Calculated properties

Within r²SCAN+U, Tl3V2F7 in I4/mmm is found to have a shortest V–F bond length of 2.06 Å and a shortest Tl–F bond length of 2.80 Å. Within r²SCAN, Ca₂RuB₁₀ in Pbam is found to have a closest B–B contact distance of 1.66 Å, a shortest Ru–B bond length of 2.21 Å and a shortest Ca–B bond length of 2.91 Å. Within r²SCAN+U, Tl₂PbNpF₈ in I-4m2 is found to have a shortest Np–F bond length of 2.29 Å, a shortest Pb–F bond length of 2.60 Å and a shortest Tl–F bond length of 2.76 Å. V₂O₃F₃ in P1 was studied in r²SCAN+U, where its shortest V–O bond length equals 1.60 Å and its shortest V–F bond length equals 1.84 Å.